Ge3SeS2 (space group Ima2)
functional: r2SCAN+rVV10
calculated band gap: 0.00 eV

Ca6PdAu5(010) surface (space group Cmmm), slab thickness = 7.5 Å
functional: HSE06
calculated band gap: 0.00 eV

Ru2NiCuAl4 (space group I4mm), (100) surface, 10.0 Å film
functional: HSE12s
calculated band gap: 0.00 eV

Sc8AsP3Se4 (space group R-3m)
functional: HSE06
calculated band gap: 0.00 eV